| compound | symmetry | functional | result |
|---|---|---|---|
| monoclinic In₂(BF₄)F | Cm, no. 8 | r²SCAN and r²SCAN+rVV10 | high-frequency dielectric constant 7.10; ionic contribution to the dielectric constant 9.40; refractive index 2.66; Δn 2.435; normal-incidence reflectance below the band gap 0.206; electronic polarizability α_e 20.8 Å³ per formula unit |
| Sr2SeO5 | I4mm | DFT (r2SCAN) | volume per atom 14.8 Å^3/atom |
| monoclinic Ba(IO₃)₂ | C2/c, no. 15 | DFT (r2SCAN) | high-frequency edge of the phonon DOS 823 1/cm; highest Γ-point LO phonon wavenumber 822 1/cm; first moment of the normalized phonon density of states 319 1/cm; θ_D (from mean phonon frequency) 613 K; widest phononic band gap 311 1/cm; energy of zero-point lattice vibrations 59.4 meV per atom |
| orthorhombic CaMg₃O₄ (calcium magnesium oxide) | Cmmm, no. 65 | DFT (r2SCAN) | percent change in lattice parameter a per 1% change in volume 0.33; percent change in lattice parameter b per 1% change in volume 0.33; relative change in cell parameter c (%) for a relative volume change of 1% 0.34 |